DFT results

Formula, Symmetry, Theory, Remark, Conduction-band effective mass [m0]
InAlBAs3, Pmn21, DFT-PBEsol, doubtful: the gap is so narrow that the bands may be inverted, 0.36